Crystal	Space group	Method	Remark	Formation energy [eV per atom]
tetragonal TaTiHf$_{4}$Si$_{4}$	P4/m	LDA	doubtful: it includes the strain energy of another functional's geometry	-0.84
rhombohedral Na$_{2}$BaSnBr$_{6}$	R3	r²SCAN	-	-1.80